- orthorhombic palladium indium antimonide Pd3In2Sb [Cmcm, No. 63], (100)-oriented surface, 12.2-Å-thick slab: HSE work function φ 4.29 eV
- Y4Rh2Au [R-3m], (10-11) surface, 4.1 Å film: r2SCAN+SOC work function φ 2.36 eV
- tetragonal yttrium hafnium nitride Y4HfN5 [I4/m, No. 87], (110)-oriented surface, 5.3-Å-thick slab: GGA-PBEsol work function φ 2.29 eV
- tetragonal PdNiSn4 intermetallic [P4/mmm, No. 123], (101)-oriented surface, 11.0-Å-thick slab: r²SCAN work function φ 4.36 eV
- orthorhombic AgCu6 intermetallic [Immm, No. 71], (100)-oriented surface, 5.3-Å-thick slab: GGA-PBEsol work function φ 4.53 eV
- hexagonal strontium gold arsenide SrAuAs [P-6m2, No. 187], (11-20)-oriented surface, 6.7-Å-thick slab: optPBE-vdW work function φ 4.06 eV
- monoclinic LaRuSn intermetallic [C2/m, No. 12], (001)-oriented surface, 19.9-Å-thick slab: BLYP work function φ 1.99 eV
- RuRh3 [I4/mmm], (100) surface, 9.4 Å film: vdW-DF3-opt2 work function φ 5.33 eV
- tetragonal iron silicide Fe8Si [I4/mmm, No. 139], (110)-oriented surface, 10.3-Å-thick slab: HSE (remark: doubtful) work function φ 4.62 eV
- SrCaSi4 [I-4m2], (100) surface, 4.3 Å film: HSE work function φ 3.22 eV
- orthorhombic Sc5SbSe4 [Immm, No. 71], (100)-oriented surface, 11.0-Å-thick slab: BEEF-vdW work function φ 3.57 eV
- orthorhombic zirconium nickel germanide ZrNiGe [Pnma, No. 62], (001)-oriented surface, 14.6-Å-thick slab: LDA work function φ 3.74 eV
- orthorhombic Zr2Ni2In intermetallic [Cmmm, No. 65], (100)-oriented surface, 7.8-Å-thick slab: r2SCAN+rVV10 work function φ 4.01 eV
- tetragonal LaSc2Ga2 intermetallic [I4/mmm, No. 139], (100)-oriented surface, 8.8-Å-thick slab: r2SCAN+SOC work function φ 3.11 eV
- CaIn2Ir4Ge4 [I-42m], (100) surface, 10.3 Å film: GGA-PBEsol work function φ 4.62 eV
- rhombohedral niobium tungsten carbide Nb3WC4 [R-3m, No. 166], (11-20)-oriented surface, 6.3-Å-thick slab: r²SCAN work function φ 4.05 eV
- monoclinic NbMo2Al8 intermetallic [C2/m, No. 12], (100)-oriented surface, 4.5-Å-thick slab: GGA-PBEsol work function φ 4.13 eV
- TiIrAu intermetallic, (100) slab, film thickness ~13 Å, plane indexed on the ordered lattice, Ag replacing the outermost Au atoms: r²SCAN work function φ 4.50 eV
- ZrTi3V2C6 [C2/m], (110) surface, 8.7 Å film: GAM work function φ 3.79 eV
- tetragonal TiAl8 intermetallic [I4/mmm, No. 139], (001)-oriented surface, 3.9-Å-thick slab: GGA-PBEsol work function φ 4.34 eV
- Ba2MgAu6Al, (11-20) film, about 10 Å thick (on the ordered crystal's own axes), with Cu for the outermost Au: GGA-PBEsol work function φ 3.84 eV
- monoclinic LaAg5Zn7 intermetallic [C2, No. 5], (100)-oriented surface, 13.7-Å-thick slab: GGA-PBEsol work function φ 4.20 eV
- Ca4AuSnN2 [Amm2], (010) surface, 5.2 Å film: GGA-PBEsol work function φ 3.06 eV
- trigonal CaScCu2Ga2 intermetallic [P-3m1, No. 164], (11-20)-oriented surface, 8.6-Å-thick slab: TASK work function φ 3.61 eV